DFT results

- Hf3S4Se2 [P3m1]: PBE+D3(BJ) lowest optical phonon at the zone centre (negative if imaginary) 20.16 cm⁻¹